{"formula": "In₄Sn₄BiSb₃", "sg": "P4̄3m", "xc": "DFT (LDA)", "remark": "doubtful: the cell and its end members may not have kept one structure", "energy of mixing from InSnBi and InSnSb in the F-43m structure [meV/atom]": -0.328}
{"formula": "In₄Sn₄Bi₃Sb", "sg": "P4̄3m", "xc": "PET-OMAD-S (machine-learned potential)", "remark": "doubtful: the cell and its end members may not have kept one structure", "energy of mixing from InSnBi and InSnSb in the F-43m structure [meV/atom]": -2.632}